Relaxed structures from a DFT study of the reaction AlCl3(g) + H* → AlCl2* + HCl(g) (exchange with a surface group; the molecule's Cl atom bonds to the surface group's H atom, and the rest of the molecule stays on the surface) at a surface N atom on H-covered AlN(000-1); H on three top atoms in four

They can include metastable forms, forms that only their symmetry keeps from distorting, and reference structures, such as a clean host or a free molecule. Many lattices were held, and may come from another functional. Learned potentials proposed many of the starting structures, and made any amorphous part.

A slab (49 Al, 2 Cl, 26 H and 51 N atoms), relaxed in r2SCAN+rVV10 with the first 45 atoms held:
128
Lattice="10.7519 0 0 -5.3759 9.3114 0 0 0 25" pbc="T T F"
H 0.842 0.057 6
H 2.317 0.795 6
H 7.594 2.252 6
H 6.218 3.161 6
H 7.692 3.899 6
H 2.218 5.356 6
H 0.842 6.265 6
H 2.317 7.003 6
H -3.158 8.459 6
N 1.792 0 6.337
N 7.168 3.104 6.337
N 1.792 6.208 6.337
H 7.168 0 6.707
H -0.896 1.552 6.707
H 4.48 1.552 6.707
H 1.792 3.104 6.707
H -0.896 4.656 6.707
H 4.48 4.656 6.707
H -3.584 6.208 6.707
H -0.896 7.76 6.707
H 4.48 7.76 6.707
Al 1.792 0 8.287
Al 7.168 0 8.287
Al -0.896 1.552 8.287
Al 4.48 1.552 8.287
Al 1.792 3.104 8.287
Al 7.168 3.104 8.287
Al -0.896 4.656 8.287
Al 4.48 4.656 8.287
Al -3.584 6.208 8.287
Al 1.792 6.208 8.287
Al -0.896 7.76 8.287
Al 4.48 7.76 8.287
N 3.584 0 8.875
N 8.96 0 8.875
N 0.896 1.552 8.875
N 6.272 1.552 8.875
N -1.792 3.104 8.875
N 3.584 3.104 8.875
N 0.896 4.656 8.875
N 6.272 4.656 8.875
N -1.792 6.208 8.875
N 3.584 6.208 8.875
N -4.48 7.76 8.875
N 0.896 7.76 8.875
Al 3.587 3.102 10.746
Al -1.794 6.215 10.744
Al 3.577 0.001 10.771
Al 0.901 1.542 10.761
Al 6.273 1.551 10.767
Al 8.951 3.095 10.76
Al 0.897 4.657 10.756
Al 6.274 4.65 10.764
Al 3.586 6.21 10.754
Al -4.477 7.772 10.767
Al 0.899 7.762 10.752
Al 3.584 9.31 10.754
N -0.905 4.657 11.338
N 1.793 0.005 11.415
N -0.89 1.546 11.377
N 4.48 1.551 11.374
N 1.794 3.099 11.354
N 7.165 3.097 11.385
N 4.475 4.658 11.37
N -3.586 6.214 11.357
N 1.795 6.216 11.361
N -0.885 7.762 11.378
N 4.479 7.759 11.378
N 1.793 9.303 11.39
Al 1.795 3.089 13.224
Al -0.924 4.651 13.199
Al 4.483 4.657 13.246
Al 1.799 6.22 13.228
Al 7.149 6.222 13.228
Al 1.791 0.017 13.331
Al 4.484 1.539 13.254
Al -0.873 1.562 13.26
Al 7.163 3.091 13.281
Al -0.882 7.769 13.258
Al 4.485 7.761 13.255
Al 1.788 9.3 13.274
N -1.778 3.101 13.837
N 0.884 4.661 13.756
N 6.27 4.673 13.835
N -1.801 6.217 13.84
N 8.966 0.005 13.897
N 6.261 1.521 13.877
N 0.897 1.597 13.929
N 3.581 3.1 13.873
N 3.577 6.211 13.876
N 0.909 7.733 13.939
N 6.257 7.752 13.883
N -1.766 9.305 13.889
Al 0.852 4.64 15.569
Al 8.881 3.098 15.727
Al 6.32 4.595 15.72
Al -1.817 6.212 15.697
Al 3.563 6.192 15.749
Al 3.525 0 15.787
Al 8.977 0.02 15.761
Al 6.292 1.595 15.772
Al 3.555 3.109 15.751
Al 0.934 7.658 15.842
Al -4.45 7.839 15.779
Al 0.969 1.592 15.884
N -0.92 4.658 16.201
N 1.794 0.027 16.306
N 4.471 1.555 16.339
N 7.164 3.094 16.263
N 4.513 4.655 16.265
N 7.157 6.215 16.31
N 4.464 7.753 16.345
N -0.891 1.581 16.354
N 1.798 6.054 16.44
N -0.892 7.733 16.352
N 1.797 9.278 16.362
N 1.802 3.266 16.452
H -0.855 4.653 17.227
H 4.586 4.637 17.288
H 7.183 6.179 17.334
H 7.192 0.02 17.385
H 4.447 1.593 17.363
H 9.809 1.627 17.377
H -0.957 7.691 17.374
H 4.467 7.741 17.369
Al 1.905 4.659 17.818
Cl 0.211 4.697 19.168
Cl 3.539 4.714 19.221
